Computed values

1. GaN (P6_3mc, No. 186), Ga primary knock-on atom (PKA), wurtzite, PKA bonded to 4 N, 192-atom supercell at 0 K, recoil direction [-0.73 1 -0.27 -0.28], 43° from the direction to a bonded neighbor, impact parameter 1.0 Å with the N atom 3.6 Å ahead, single trajectory at a PKA energy of 61.6 eV: r2SCAN molecular dynamics kinetic energy of the struck atom (at 5.17 fs) 57.52 eV, kinetic energy of the struck atom (at 7.8 fs) 53.56 eV, kinetic energy of the struck atom (at 11.43 fs) 48.84 eV, kinetic energy of the struck atom (at 17.21 fs) 38.60 eV, kinetic energy of the struck atom (at 25.97 fs) 19.06 eV, kinetic energy of the struck atom (at 38.97 fs) 4.57 eV
2. reaction of H3O⁺(aq) with the SiGe model cluster SiH(GeH3)(OH)-GeH3 that hydrolyzes the Si–Ge bond, 3 more waters included explicitly, 1 mol dm⁻³ etchant, proceeds directly with no adduct: ωB97M-V/C-PCM//B3LYP-D4 (remark: this method missed its lab check; probably too high, as the hydronium must stay beside the bond) Gibbs energy of the reactant complex relative to the separated reactants (25 °C) 39.0 kJ/mol, Gibbs energy of the first transition state relative to the separated reactants (Si-O forms, Si-Ge breaks and H transfer, 25 °C) 162.0 kJ/mol, Gibbs energy of the intermediate relative to the separated reactants (with the bond broken and a new group on the center, 25 °C) 136.3 kJ/mol, Gibbs energy of the product complex relative to the separated reactants (25 °C) -22.1 kJ/mol
3. amorphous In-Zn-O with In:Zn = 2:1, O atom (neighbours Zn at 2.04 Å (which has 4 O), In at 2.11 Å (5 O), In at 2.20 Å (6 O), In at 2.57 Å (6 O)), quenched, defect-free, sample ID 2, 1 eV broadening applied, energy calibrant: measured ZnO peak: r2SCAN with a full core hole (remark: not checked against measurements; a learned potential made the glass) peak cross-section of the O K-edge absorption (1st of 2 peaks) 1.00 Mb, peak cross-section of the O K-edge absorption (2nd of 2 peaks) 0.91 Mb
4. 4H-SiC, pair made of a vanadium dopant on a Si site and an Al dopant on a Si site, 4H polytype, charge 0, on the Si site with 4 C at 1.89 to 1.90 Å and the Si site with 4 C at 1.88 to 1.89 Å, atom: C with 1 V at 1.88 Å, 2 Si at 1.88 Å and 1 Al at 2.03 Å, 1.9 Å from the defect: HSE06 ΔSCF on r2SCAN geometries (remark: such values missed their lab check) core-level C 1s binding-energy shift (relative to the same site in the perfect crystal) -0.28 eV, core-level C 1s binding-energy shift (relative to the mean over C's sites in the perfect crystal) -0.26 eV